Compound	Symmetry	Theory	Result
Y2PdAg	P4/mmm	r2SCAN meta-GGA	product of resistivity and electron mean free path along the least favourable axis 9.99 ×10⁻¹⁶ Ω m²
CaZn11Al	C2/m	r2SCAN meta-GGA	reflectivity (450 nm) 75 %; reflectivity (550 nm) 75 %; reflectivity (633 nm) 74 %; reflectivity (650 nm) 74 %
Nb5Mo4Au	P4/mmm	r2SCAN meta-GGA	unscreened Drude plasma energy 4.78 eV; minimum unscreened ħω_p over polarizations 4.44 eV; lowest plasmon frequency 11.29 eV; quasi-static Q_LSPR (−ε_1/ε_2) at 633 nm 0.31; opaque-surface solar absorptance α_sol 34 %; T_lum (film thickness 10 nm) 18 %
Rb3BiSe3	P2_13	r2SCAN+rVV10	formation energy per atom -1.12 eV/atom
VRuRhZn	F-43m	r2SCAN meta-GGA	shear modulus G 109 GPa; elastic modulus 284 GPa; Poisson's ratio ν 0.31; crystal density 10 g cm⁻³; bulk modulus under hydrostatic loading 244 GPa; elastic anisotropy index Aᵁ 0.05
LaRhH2	P4/mmm	r2SCAN meta-GGA	La 5d partial density of states at the Fermi level per eV per La atom 0.70; La 4f partial density of states at the Fermi level per eV per La atom 0.071; Rh 4d partial density of states at the Fermi level per eV per Rh atom 0.42; H 1s partial density of states at the Fermi level per eV per H atom 0.033
Rb2CaHgF6	Fm-3m	r2SCAN meta-GGA	V_zz(Rb) 0.00 ×10²¹ V/m²; V_zz(Ca) 0.00 ×10²¹ V/m²; V_zz(Hg) 0.00 ×10²¹ V/m²; V_zz(F) 5.60 ×10²¹ V/m²; asymmetry parameter of the electric field gradient at F 0.00
SrLaSn6	R-3m	r2SCAN meta-GGA	interband ε_2 at 3 eV 12; interband ε_2 at 5 eV 5.7
Mg3In2Sn	Cmmm	r2SCAN meta-GGA	total DOS at the Fermi energy calculated with SOC 0.36 per eV per atom
Na2UO2Cl4	C2/m	r2SCAN+rVV10 shifted to the HSE06 gap	direct optical absorption onset E_onset at 1 μm⁻¹ 4.26 eV; theoretical absorption onset energy minus bandgap 0.17 eV; direct optical absorption onset E_onset at 10 μm⁻¹ 4.35 eV; 589 nm absorption coefficient due to k-conserving transitions 0.00 per μm; ideal PCE at 0.5 μm absorber thickness (direct transitions only) 0.0 %
Ba5Au6	Cmmm	r2SCAN meta-GGA	formation energy per atom -0.79 eV/atom
Zn3BeTe4	I-42m	r2SCAN+rVV10 shifted to the HSE06 gap	long-wavelength limit of the optical refractive index n_∞ 2.70; optical permittivity ε_opt 7.31; index of refraction at 589 nm 2.93; double refraction at long wavelengths 0.009; birefringence (λ = 589 nm) 0.013; reciprocal dispersive power 9.6
Cu2ZrTeS2	C2/m	r2SCAN + spin-orbit coupling	magnitude of the valence-band spin splitting 0.00 meV; linear-in-k valence-band spin-splitting parameter 0.00 eV Å; spin splitting of the conduction band 0.00 meV; conduction band spin splitting parameter α_c 0.00 eV Å
LaPd6Pt6	Immm	r2SCAN meta-GGA	product of resistivity and electron mean free path along the least favourable axis 13.5 ×10⁻¹⁶ Ω m²
Hf4Fe7Ge6	Im-3m	r2SCAN meta-GGA	Hf 5d partial density of states at the Fermi level per eV per Hf atom 0.27; Fe 3d partial density of states at the Fermi level per eV per Fe atom 0.76; Ge 4s partial density of states at the Fermi level per eV per Ge atom 0.011; Ge 4p partial density of states at the Fermi level per eV per Ge atom 0.13
Ta3Co	Pm-3n	r2SCAN meta-GGA	d_NN(Ta–Ta) 2.53 angstrom; distance between the nearest tantalum and cobalt atoms 2.83 angstrom
AlN	R3m	r2SCAN shifted to the HSE06 gap	direct optical absorption onset E_onset at 1 μm⁻¹ 5.62 eV; theoretical absorption onset energy minus bandgap 0.51 eV; direct optical absorption onset E_onset at 10 μm⁻¹ 6.23 eV; 589 nm absorption coefficient due to k-conserving transitions 0.00 per μm; ideal PCE at 0.5 μm absorber thickness (direct transitions only) 0.0 %
Li2CrV(PO4)2(OH)2	P-1	HSE06 hybrid DFT	largest unsigned sphere-projected magnetic moment among chromium sites 2.49 μ_B; largest unsigned sphere-projected magnetic moment among vanadium sites 1.55 μ_B
CaPdZn	Pnma	r2SCAN meta-GGA	spectral width of the indefinite-permittivity range 0.00 eV; average imaginary part of the interband relative permittivity (800–2500 nm) 30
PbCo(SeO3)2	Pna2_1	HSE06 hybrid DFT	largest unsigned sphere-projected magnetic moment among cobalt sites 2.62 μ_B
CuAu2F12	C2/c	r2SCAN+U	m(Cu) 0.82 μ_B
Fe5CoGa2	Pbam	r2SCAN meta-GGA	Fe 3d partial density of states at the Fermi level per eV per Fe atom 0.36; Co 3d partial density of states at the Fermi level per eV per Co atom 0.34; Ga 4s partial density of states at the Fermi level per eV per Ga atom 0.017; Ga 4p partial density of states at the Fermi level per eV per Ga atom 0.26
LiSrB3S6	Cc	r2SCAN shifted to the HSE06 gap	direct optical absorption onset E_onset at 1 μm⁻¹ 4.03 eV; theoretical absorption onset energy minus bandgap 0.11 eV; direct optical absorption onset E_onset at 10 μm⁻¹ 4.19 eV; 589 nm absorption coefficient due to k-conserving transitions 0.00 per μm; ideal PCE at 0.5 μm absorber thickness (direct transitions only) 0.0 %
MgTi5Zn6	Immm	r2SCAN meta-GGA	V_zz(Mg) 0.94 ×10²¹ V/m²; asymmetry parameter of the electric field gradient at Mg 0.44; magnitude of e²qQ/h at the Mg site 4.54 MHz; frequency of the uppermost Mg NQR line 1.31 MHz